Calculations on a 2D sheet of triclinic Mo$_{3}$Se$_{2}$S$_{4}$ (space group No. 1) (2L) with DFT-LDA yield a calculated E$_{g}$ (direct) of 1.163 eV.